Calculated properties

Crystal & Symmetry & Method & ab-plane hole mass [m_0] & Effective hole mass along the crystallographic c axis [m_0] \\
\hline
Fr$_{3}$K(SeO$_{3}$)$_{2}$ & P$\bar{3}$m1, trigonal & r2SCAN & 26 & 2.1 \\